With optB88-vdW, we obtain for V4Pt5Pd in P4/mmm, No. 123 (remark: doubtful: it includes the strain energy of another functional's geometry) a ΔHf of -0.50 eV per atom.